Calculated properties

Compound  Space group  System  Theory  Remark  Result
bare Cu2O(111)  -  N atom (bonded to 2 C and Hf, and to Cu of the surface; one of 2 alike) of intact adsorbed HfCp(NMe2)3, coverage 0.81 per nm²  r²SCAN+rVV10  another termination may be more stable; the surface is metastable, as it has a lower form; partly dissociated, with a bond stretched by over 18%  bond length N-C 1.48 Å; bond length N-Hf 2.45 Å; bond length N-Cu (to the surface) 1.94 Å; height above the adsorbate-free surface's top heavy atom 1.4 Å
amorphous In-Ga-Zn-O (In:Ga:Zn = 2:3:1)  -  In atom (neighbours O at 2.08, 2.17, 2.19, 2.27 and 2.47 Å; nearest metal Ga at 2.97 Å; 1.94 Å from the defect) at an O vacancy with one H 2.3 Å away (charge 0; as H on metal; the missing O was bonded to 2 In and 1 Ga; the metals nearest to the vacant site are Ga at 1.6 Å, In at 1.9 Å, In at 3.3 Å, In at 3.4 Å and Ga at 3.6 Å)  HSE06 on r²SCAN geometries  a learned potential made the glass; this form is never the stable one in HSE06  net s spin on the atom (in its PAW sphere) 0.074 electrons; net p spin on the atom (in its PAW sphere) 0.060 electrons; net d spin on the atom (in its PAW sphere) 0.016 electrons
SiH2CH3 on silicon-terminated tetragonal MoSi2(112) with a pre-existing N(CH3)2 coverage of 4.0 per nm²  -  1.24 nm² surface supercell  rev-vdW-DF2  this method missed its lab check on clean surfaces  formation energy (against CH4(g), SiH4(g) and H2(g)) -0.04 eV; change in adsorption energy from the clean surface (positive if weaker) 0.58 eV
hydrogenated amorphous silicon carbide (SiC:H) with 42% H (modelled as Si40C44H60)  -  reaction Si-C + CH3OH → Si-OCH3 + H-C of one molecule with one Si-C bond, at one 1.89 Å bond picked as typical, with the attacked Si bonded to 4 C, and the leaving C to 2 H and 2 Si at angles of 105°, 107° and 115° to the bond  r²SCAN on r²SCAN+rVV10 geometries  barely checked against measurements; the glass is a bond-switching model; probably about 0.2 eV too low, to judge by coupled cluster on molecules; the highest of 2 saddles; a higher saddle may lie on the way  transition-state energy (relative to the free gas and the empty glass) 3.71 eV; activation barrier (from the molecule's lowest state beside the bond) 3.22 eV
Ru(PhEt)(chd) adsorbed on Ru(0001) precovered with 7.5 CO per nm²  -  1.59 nm² cell, PhEt: ethylbenzene, chd: 1,3-cyclohexadiene  rev-vdW-DF2  this method missed its lab check on clean surfaces  adsorption energy (negative if bound) -1.97 eV; change in adsorption energy from the clean surface (positive if weaker) -0.03 eV
bcc W  -  diffusion of the Ta_W-V_W complex, path: the lowest for long-range travel  r2SCAN  the same calculation in PBEsol missed its lab check  migration volume (positive if pressure raises the barrier) 0.8 Å³; slope of the migration barrier with tensile biaxial strain in the (110) plane (minimum over orientations) -80 meV/%; slope of the migration barrier with tensile biaxial strain in the (110) plane (maximum over orientations) 45 meV/%; slope of the migration barrier with tensile strain under uniaxial stress along [100] (minimum over orientations) -10 meV/%; slope of the migration barrier with tensile strain under uniaxial stress along [100] (maximum over orientations) -4 meV/%
amorphous InGaO_x (In/Ga = 1/1)  -  O atom (bonded to 2 In and 1 Ga; 3.33 Å from the defect) at an O vacancy holding one H (charge -1; as H on metal; the missing O was bonded to 1 In and 3 Ga; nearest metals In at 1.5 Å, Ga at 1.7 Å, Ga at 2.1 Å, Ga at 2.7 Å and Ga at 3.0 Å)  r2SCAN  such values missed their lab check; a learned potential made the glass; metals trap two of the electrons, and in HSE06 such forms are almost never as stable as charge +1; includes a lasting rearrangement of the glass  quadrupole coupling C_Q of ¹⁷O 4.15 MHz; field-gradient asymmetry η 0.25
Si-C bond cleavage of the SiF3-C6H5 cluster by the OH⁻ anion in aqueous solution (pristine or plasma-exposed low-k film model)  -  3 extra explicit H2O, [etchant] = 1 M, associative pathway  LC-ωPBE-D3(BJ)/SMD//B3LYP-D4  this method missed its lab check; the change with temperature is unreliable  log10 of the Eyring rate per bond in s⁻¹ (80 °C, 1 mol/L of etchant) -7.3
4H-SiC(0001):OH, with a 1:1 ratio of OH to top-layer Si atoms  -  ordered monolayer of the silanetriol C12H12O3Si (O-H* + R-Si(OH)3 → O-Si(OH)2R* + H2O, R = biphenyl-4-yl)  r²SCAN+rVV10 on rev-vdW-DF2 geometries  this kind of calculation missed its lab check; on the hexagonally stacked one of this polytype's two terraces; the silanes aren't cross-linked; at one density or more, a packing that reacted further is lower, so the layer may not last  packing density with the lowest energy per molecule (out of 3.49, 4.07 and 4.88) 3.49 molecules/nm²
gas-phase oxidative-addition pathway from CoCl2 + SiH2Cl2 to Co(SiH2Cl)Cl3  -  -  ωB97X-D3(BJ)  a species has a lower, rearranged form; a species is a high-lying sextet, not what would really form  Si-Cl distance (broken bond, in the product) 3.61 Å; Si-Cl Mayer bond order (broken bond, in the product) 0.03; Co-Si distance (new bond in the product) 2.83 Å; Co-Si Mayer bond order (new bond in the product) 0.32; Co-Cl distance (new bond in the product) 2.10 Å; Co-Cl Mayer bond order (new bond in the product) 1.13
bare Ta(110)  -  reaction Cl* + SiMe3* → SiMe3Cl (ligand's removal by a reducing agent's fragment; following SiMe3Cl → SiMe3* + Cl*; the grafted Si is bonded to three Ta of the surface), 1.23 nm² cell  r²SCAN+rVV10  -  Bader charge of the reacting Si atom at the transition state 2.65 e; Bader charge of the reacting Cl atom at the transition state -0.83 e
orthorhombic O3 Pb1 Zr1  Pbam  substitutional silver on the zirconium site  HSE06  less sure for a partly filled d or f shell; a charge may not be stable; the host's gap is unsure  transition level above valence band (0/-1) 0.29 eV; transition level below conduction band (0/-1) 3.63 eV
alpha-Al2O3  R-3c  magnesium–zirconium defect pair (Mg_Al–Zr_Al), charge +1, spin 1/2, about C1 symmetry, nucleus: Al with 6 O at 1.85 to 1.95 Å, 3.28 Å from the atom with the most spin  PBEsol on HSE06 geometries  the isotropic part lacks core polarization  isotropic ²⁷Al hyperfine coupling a -7.60 MHz; axial ²⁷Al hyperfine coupling b (A∥ = a + 2b) 0.66 MHz
amorphous InZnO_x (In/Zn = 1/3)  -  O atom (bonded to 4 Zn; 3.21 Å from the defect) at an O vacancy (charge 0; the missing O was bonded to 2 In and 2 Zn; nearest metals Zn at 1.8 Å, In at 2.2 Å, In at 2.2 Å, Zn at 2.4 Å and Zn at 3.1 Å)  HSE06 on r²SCAN geometries  such values missed their lab check; a learned potential made the glass; it may ionize in a larger cell  quadrupole coupling C_Q of ¹⁷O 2.38 MHz
SiH3(NiPr2) adsorbed on Si(111), with one Cl on each top Si atom  -  coverage 0.87 per nm², intact  rev-vdW-DF2//r²SCAN+rVV10  not checked against measurements; the gap nearly closes, so it's sensitive to the cell and method  adsorption energy (negative if bound) -0.40 eV
α-cristobalite SiO2(101) surface with 4.9 single silanol groups/nm²  -  reaction O-AlMe2* + glycol → O-AlMe(OCH2CH2OH)* + CH4 (co-reactant's ligand exchange; following O-H* + AlMe3 → O-AlMe2* + CH4; the grafted Al is bonded to one O and one OH of the surface), 1.63 nm² surface cell  HSE06-D3(BJ)//r²SCAN+rVV10  -  lowest unoccupied level of the slab (after the step, with any gaseous product gone, relative to vacuum) -1.05 eV